isolated neutral Si–Ta diatomic system, most stable electronic state found by scalar-relativistic r2SCAN -> highest occupied orbital eigenvalue ε$_H$ at 0.25 Å -4.38 eV, highest occupied orbital eigenvalue ε$_H$ at 0.3 Å -4.73 eV, highest occupied orbital eigenvalue ε$_H$ at 0.35 Å -5.10 eV, highest occupied orbital eigenvalue ε$_H$ at 0.4 Å -4.58 eV, highest occupied orbital eigenvalue ε$_H$ at 0.45 Å -4.83 eV, highest occupied orbital eigenvalue ε$_H$ at 0.5 Å -4.31 eV
isolated neutral Cl–Ta diatomic system, most stable electronic state found by scalar-relativistic r2SCAN -> highest occupied orbital eigenvalue ε$_H$ at 1.3 Å -4.05 eV, highest occupied orbital eigenvalue ε$_H$ at 1.4 Å -3.73 eV, highest occupied orbital eigenvalue ε$_H$ at 1.5 Å -3.61 eV, highest occupied orbital eigenvalue ε$_H$ at 1.6 Å -3.62 eV, highest occupied orbital eigenvalue ε$_H$ at 1.8 Å -3.83 eV, highest occupied orbital eigenvalue ε$_H$ at 2 Å -3.57 eV
an isolated pair of neutral Al and In atoms, lowest electronic state found by scalar-relativistic r2SCAN -> highest occupied orbital eigenvalue ε$_H$ at 0.2 Å -4.49 eV, highest occupied orbital eigenvalue ε$_H$ at 0.25 Å -5.07 eV, highest occupied orbital eigenvalue ε$_H$ at 0.3 Å -5.87 eV, highest occupied orbital eigenvalue ε$_H$ at 0.35 Å -7.36 eV, highest occupied orbital eigenvalue ε$_H$ at 0.4 Å -6.99 eV, highest occupied orbital eigenvalue ε$_H$ at 0.45 Å -6.43 eV
isolated neutral He–La diatomic system, most stable electronic state found by scalar-relativistic r2SCAN -> highest occupied orbital eigenvalue ε$_H$ at 1.4 Å -3.11 eV, highest occupied orbital eigenvalue ε$_H$ at 1.5 Å -3.07 eV, highest occupied orbital eigenvalue ε$_H$ at 1.6 Å -3.05 eV, highest occupied orbital eigenvalue ε$_H$ at 1.8 Å -3.02 eV, highest occupied orbital eigenvalue ε$_H$ at 2 Å -3.00 eV, highest occupied orbital eigenvalue ε$_H$ at 2.2 Å -2.99 eV
isolated neutral H–Si diatomic system, most stable electronic state found by scalar-relativistic r2SCAN -> highest occupied orbital eigenvalue ε$_H$ at 0.05 Å -6.69 eV, highest occupied orbital eigenvalue ε$_H$ at 0.07 Å -6.64 eV, highest occupied orbital eigenvalue ε$_H$ at 0.1 Å -6.54 eV, highest occupied orbital eigenvalue ε$_H$ at 0.125 Å -6.48 eV, highest occupied orbital eigenvalue ε$_H$ at 0.15 Å -6.43 eV, highest occupied orbital eigenvalue ε$_H$ at 0.2 Å -6.38 eV
isolated neutral S–Te diatomic system, most stable electronic state found by scalar-relativistic r2SCAN -> highest occupied orbital eigenvalue ε$_H$ at 0.25 Å -2.97 eV, highest occupied orbital eigenvalue ε$_H$ at 0.3 Å -2.65 eV, highest occupied orbital eigenvalue ε$_H$ at 0.35 Å -2.02 eV, highest occupied orbital eigenvalue ε$_H$ at 0.45 Å -2.07 eV, highest occupied orbital eigenvalue ε$_H$ at 0.5 Å -3.14 eV, highest occupied orbital eigenvalue ε$_H$ at 0.6 Å -3.12 eV
isolated neutral Mg–Cd diatomic system, most stable electronic state found by scalar-relativistic r2SCAN -> highest occupied orbital eigenvalue ε$_H$ at 1.1 Å -4.34 eV, highest occupied orbital eigenvalue ε$_H$ at 1.2 Å -4.23 eV, highest occupied orbital eigenvalue ε$_H$ at 1.3 Å -4.03 eV, highest occupied orbital eigenvalue ε$_H$ at 1.4 Å -3.89 eV, highest occupied orbital eigenvalue ε$_H$ at 1.5 Å -3.76 eV, highest occupied orbital eigenvalue ε$_H$ at 1.6 Å -3.66 eV
isolated neutral Cd–La diatomic system, most stable electronic state found by scalar-relativistic r2SCAN -> highest occupied orbital eigenvalue ε$_H$ at 0.35 Å -2.89 eV, highest occupied orbital eigenvalue ε$_H$ at 0.4 Å -3.69 eV, highest occupied orbital eigenvalue ε$_H$ at 0.45 Å -6.17 eV, highest occupied orbital eigenvalue ε$_H$ at 0.5 Å -6.56 eV, highest occupied orbital eigenvalue ε$_H$ at 0.6 Å -5.37 eV, highest occupied orbital eigenvalue ε$_H$ at 0.7 Å -3.93 eV
isolated neutral Hf–Pb diatomic system, most stable electronic state found by scalar-relativistic r2SCAN -> highest occupied orbital eigenvalue ε$_H$ at 1.6 Å -4.93 eV, highest occupied orbital eigenvalue ε$_H$ at 1.8 Å -4.85 eV, highest occupied orbital eigenvalue ε$_H$ at 2 Å -4.89 eV, highest occupied orbital eigenvalue ε$_H$ at 2.2 Å -4.68 eV, highest occupied orbital eigenvalue ε$_H$ at 2.4 Å -4.35 eV
isolated neutral H–Sn diatomic system, most stable electronic state found by scalar-relativistic r2SCAN -> highest occupied orbital eigenvalue ε$_H$ at 0.25 Å -5.64 eV, highest occupied orbital eigenvalue ε$_H$ at 0.3 Å -5.58 eV, highest occupied orbital eigenvalue ε$_H$ at 0.35 Å -5.55 eV, highest occupied orbital eigenvalue ε$_H$ at 0.4 Å -5.54 eV, highest occupied orbital eigenvalue ε$_H$ at 0.45 Å -5.53 eV, highest occupied orbital eigenvalue ε$_H$ at 0.5 Å -5.51 eV
isolated neutral P–Mo diatomic system, most stable electronic state found by scalar-relativistic r2SCAN -> highest occupied orbital eigenvalue ε$_H$ at 0.2 Å -4.37 eV, highest occupied orbital eigenvalue ε$_H$ at 0.25 Å -4.43 eV, highest occupied orbital eigenvalue ε$_H$ at 0.3 Å -4.42 eV, highest occupied orbital eigenvalue ε$_H$ at 0.35 Å -4.36 eV, highest occupied orbital eigenvalue ε$_H$ at 0.4 Å -3.58 eV, highest occupied orbital eigenvalue ε$_H$ at 0.45 Å -3.45 eV
an isolated pair of neutral Cl and Co atoms, lowest electronic state found by scalar-relativistic r2SCAN -> highest occupied orbital eigenvalue ε$_H$ at 0.2 Å -3.70 eV, highest occupied orbital eigenvalue ε$_H$ at 0.25 Å -5.45 eV, highest occupied orbital eigenvalue ε$_H$ at 0.3 Å -3.44 eV, highest occupied orbital eigenvalue ε$_H$ at 0.35 Å -4.21 eV, highest occupied orbital eigenvalue ε$_H$ at 0.4 Å -4.99 eV, highest occupied orbital eigenvalue ε$_H$ at 0.45 Å -5.12 eV
isolated neutral Rh–Cd diatomic system, most stable electronic state found by scalar-relativistic r2SCAN -> highest occupied orbital eigenvalue ε$_H$ at 0.8 Å -5.83 eV, highest occupied orbital eigenvalue ε$_H$ at 0.9 Å -5.94 eV, highest occupied orbital eigenvalue ε$_H$ at 1 Å -5.60 eV, highest occupied orbital eigenvalue ε$_H$ at 1.1 Å -5.30 eV, highest occupied orbital eigenvalue ε$_H$ at 1.2 Å -4.68 eV, highest occupied orbital eigenvalue ε$_H$ at 1.3 Å -4.32 eV
an isolated pair of neutral Be and Mn atoms, lowest electronic state found by scalar-relativistic r2SCAN -> highest occupied orbital eigenvalue ε$_H$ at 0.8 Å -2.15 eV, highest occupied orbital eigenvalue ε$_H$ at 0.9 Å -3.93 eV, highest occupied orbital eigenvalue ε$_H$ at 1 Å -4.58 eV, highest occupied orbital eigenvalue ε$_H$ at 1.1 Å -5.16 eV, highest occupied orbital eigenvalue ε$_H$ at 1.2 Å -5.49 eV, highest occupied orbital eigenvalue ε$_H$ at 1.3 Å -5.33 eV
an isolated pair of neutral B and K atoms, lowest electronic state found by scalar-relativistic r2SCAN -> highest occupied orbital eigenvalue ε$_H$ at 0.3 Å -2.96 eV, highest occupied orbital eigenvalue ε$_H$ at 0.35 Å -3.18 eV, highest occupied orbital eigenvalue ε$_H$ at 0.4 Å -3.25 eV, highest occupied orbital eigenvalue ε$_H$ at 0.45 Å -3.23 eV, highest occupied orbital eigenvalue ε$_H$ at 0.5 Å -3.15 eV, highest occupied orbital eigenvalue ε$_H$ at 0.6 Å -3.98 eV
isolated neutral Kr–Kr atom pair, most stable electronic state found by scalar-relativistic r2SCAN -> highest occupied orbital eigenvalue ε$_H$ at 0.7 Å -3.67 eV, highest occupied orbital eigenvalue ε$_H$ at 0.8 Å -2.97 eV, highest occupied orbital eigenvalue ε$_H$ at 0.9 Å -2.31 eV, highest occupied orbital eigenvalue ε$_H$ at 1 Å -1.70 eV, highest occupied orbital eigenvalue ε$_H$ at 1.1 Å -2.57 eV, highest occupied orbital eigenvalue ε$_H$ at 1.2 Å -2.09 eV
isolated neutral N–Pt diatomic system, most stable electronic state found by scalar-relativistic r2SCAN -> highest occupied orbital eigenvalue ε$_H$ at 1.1 Å -3.77 eV, highest occupied orbital eigenvalue ε$_H$ at 1.2 Å -4.11 eV, highest occupied orbital eigenvalue ε$_H$ at 1.3 Å -4.54 eV, highest occupied orbital eigenvalue ε$_H$ at 1.4 Å -5.00 eV, highest occupied orbital eigenvalue ε$_H$ at 1.5 Å -5.43 eV
isolated neutral Al–Se diatomic system, most stable electronic state found by scalar-relativistic r2SCAN (remark: the basis may hold a barely bound electron too tightly) -> highest occupied orbital eigenvalue ε$_H$ at 0.6 Å -0.99 eV
isolated neutral Co–La diatomic system, most stable electronic state found by scalar-relativistic r2SCAN -> highest occupied orbital eigenvalue ε$_H$ at 1.3 Å -3.21 eV, highest occupied orbital eigenvalue ε$_H$ at 1.4 Å -3.21 eV, highest occupied orbital eigenvalue ε$_H$ at 1.5 Å -3.22 eV, highest occupied orbital eigenvalue ε$_H$ at 1.6 Å -3.26 eV, highest occupied orbital eigenvalue ε$_H$ at 1.8 Å -3.39 eV, highest occupied orbital eigenvalue ε$_H$ at 2 Å -3.57 eV
isolated neutral Nb–Hg diatomic system, most stable electronic state found by scalar-relativistic r2SCAN -> highest occupied orbital eigenvalue ε$_H$ at 1.4 Å -4.45 eV, highest occupied orbital eigenvalue ε$_H$ at 1.5 Å -4.40 eV, highest occupied orbital eigenvalue ε$_H$ at 1.6 Å -4.33 eV, highest occupied orbital eigenvalue ε$_H$ at 1.8 Å -4.13 eV, highest occupied orbital eigenvalue ε$_H$ at 2 Å -3.79 eV, highest occupied orbital eigenvalue ε$_H$ at 2.2 Å -3.63 eV
an isolated pair of neutral Li and Rh atoms, lowest electronic state found by scalar-relativistic r2SCAN -> highest occupied orbital eigenvalue ε$_H$ at 0.8 Å -5.61 eV, highest occupied orbital eigenvalue ε$_H$ at 0.9 Å -5.21 eV, highest occupied orbital eigenvalue ε$_H$ at 1 Å -4.78 eV, highest occupied orbital eigenvalue ε$_H$ at 1.1 Å -4.36 eV, highest occupied orbital eigenvalue ε$_H$ at 1.2 Å -4.00 eV, highest occupied orbital eigenvalue ε$_H$ at 1.3 Å -3.67 eV
an isolated pair of neutral C and Tl atoms, lowest electronic state found by scalar-relativistic r2SCAN -> highest occupied orbital eigenvalue ε$_H$ at 1.1 Å -5.53 eV, highest occupied orbital eigenvalue ε$_H$ at 1.2 Å -5.55 eV, highest occupied orbital eigenvalue ε$_H$ at 1.3 Å -5.51 eV, highest occupied orbital eigenvalue ε$_H$ at 1.4 Å -5.40 eV, highest occupied orbital eigenvalue ε$_H$ at 1.5 Å -5.25 eV, highest occupied orbital eigenvalue ε$_H$ at 1.6 Å -5.08 eV
isolated neutral Fe–In diatomic system, most stable electronic state found by scalar-relativistic r2SCAN -> highest occupied orbital eigenvalue ε$_H$ at 1.3 Å -3.74 eV, highest occupied orbital eigenvalue ε$_H$ at 1.4 Å -3.99 eV, highest occupied orbital eigenvalue ε$_H$ at 1.5 Å -4.11 eV, highest occupied orbital eigenvalue ε$_H$ at 1.6 Å -3.99 eV, highest occupied orbital eigenvalue ε$_H$ at 1.8 Å -3.48 eV, highest occupied orbital eigenvalue ε$_H$ at 2 Å -4.07 eV
isolated neutral V–Te diatomic system, most stable electronic state found by scalar-relativistic r2SCAN -> highest occupied orbital eigenvalue ε$_H$ at 2.2 Å -4.39 eV
an isolated pair of neutral Ne and Tl atoms, lowest electronic state found by scalar-relativistic r2SCAN -> highest occupied orbital eigenvalue ε$_H$ at 0.6 Å -4.39 eV, highest occupied orbital eigenvalue ε$_H$ at 0.7 Å -4.03 eV, highest occupied orbital eigenvalue ε$_H$ at 0.8 Å -3.63 eV, highest occupied orbital eigenvalue ε$_H$ at 0.9 Å -3.51 eV, highest occupied orbital eigenvalue ε$_H$ at 1 Å -4.16 eV, highest occupied orbital eigenvalue ε$_H$ at 1.1 Å -3.81 eV
isolated neutral He–Na diatomic system, most stable electronic state found by scalar-relativistic r2SCAN -> highest occupied orbital eigenvalue ε$_H$ at 2 Å -2.79 eV, highest occupied orbital eigenvalue ε$_H$ at 2.2 Å -2.84 eV, highest occupied orbital eigenvalue ε$_H$ at 2.4 Å -2.89 eV, highest occupied orbital eigenvalue ε$_H$ at 2.6 Å -2.93 eV, highest occupied orbital eigenvalue ε$_H$ at 2.8 Å -2.97 eV, highest occupied orbital eigenvalue ε$_H$ at 3 Å -3.01 eV
isolated neutral Fe–Au diatomic system, most stable electronic state found by scalar-relativistic r2SCAN -> highest occupied orbital eigenvalue ε$_H$ at 0.8 Å -4.35 eV, highest occupied orbital eigenvalue ε$_H$ at 0.9 Å -4.41 eV, highest occupied orbital eigenvalue ε$_H$ at 1 Å -4.52 eV, highest occupied orbital eigenvalue ε$_H$ at 1.1 Å -4.53 eV, highest occupied orbital eigenvalue ε$_H$ at 1.2 Å -4.19 eV, highest occupied orbital eigenvalue ε$_H$ at 1.3 Å -3.91 eV
isolated neutral Li–Mg diatomic system, most stable electronic state found by scalar-relativistic r2SCAN -> highest occupied orbital eigenvalue ε$_H$ at 0.05 Å -6.74 eV, highest occupied orbital eigenvalue ε$_H$ at 0.07 Å -6.61 eV, highest occupied orbital eigenvalue ε$_H$ at 0.1 Å -6.30 eV, highest occupied orbital eigenvalue ε$_H$ at 0.125 Å -6.07 eV, highest occupied orbital eigenvalue ε$_H$ at 0.15 Å -5.92 eV, highest occupied orbital eigenvalue ε$_H$ at 0.2 Å -5.76 eV
an isolated pair of neutral Ca and Pd atoms, lowest electronic state found by scalar-relativistic r2SCAN -> highest occupied orbital eigenvalue ε$_H$ at 0.6 Å -3.05 eV, highest occupied orbital eigenvalue ε$_H$ at 0.7 Å -3.71 eV, highest occupied orbital eigenvalue ε$_H$ at 0.8 Å -3.90 eV, highest occupied orbital eigenvalue ε$_H$ at 0.9 Å -3.90 eV, highest occupied orbital eigenvalue ε$_H$ at 1 Å -3.75 eV, highest occupied orbital eigenvalue ε$_H$ at 1.1 Å -3.57 eV
isolated neutral Na–Tc diatomic system, most stable electronic state found by scalar-relativistic r2SCAN -> highest occupied orbital eigenvalue ε$_H$ at 0.2 Å -3.45 eV, highest occupied orbital eigenvalue ε$_H$ at 0.25 Å -2.40 eV, highest occupied orbital eigenvalue ε$_H$ at 0.3 Å -3.02 eV, highest occupied orbital eigenvalue ε$_H$ at 0.35 Å -3.17 eV, highest occupied orbital eigenvalue ε$_H$ at 0.4 Å -3.08 eV, highest occupied orbital eigenvalue ε$_H$ at 0.45 Å -4.29 eV
an isolated pair of neutral Rb and Y atoms, lowest electronic state found by scalar-relativistic r2SCAN -> highest occupied orbital eigenvalue ε$_H$ at 0.3 Å -3.99 eV, highest occupied orbital eigenvalue ε$_H$ at 0.35 Å -6.16 eV, highest occupied orbital eigenvalue ε$_H$ at 0.4 Å -5.71 eV, highest occupied orbital eigenvalue ε$_H$ at 0.45 Å -5.21 eV, highest occupied orbital eigenvalue ε$_H$ at 0.5 Å -3.95 eV, highest occupied orbital eigenvalue ε$_H$ at 0.6 Å -3.56 eV
isolated neutral B–Al diatomic system, most stable electronic state found by scalar-relativistic r2SCAN -> highest occupied orbital eigenvalue ε$_H$ at 0.3 Å -5.53 eV, highest occupied orbital eigenvalue ε$_H$ at 0.35 Å -5.45 eV, highest occupied orbital eigenvalue ε$_H$ at 0.4 Å -5.49 eV, highest occupied orbital eigenvalue ε$_H$ at 0.45 Å -5.61 eV, highest occupied orbital eigenvalue ε$_H$ at 0.5 Å -5.77 eV, highest occupied orbital eigenvalue ε$_H$ at 0.6 Å -6.18 eV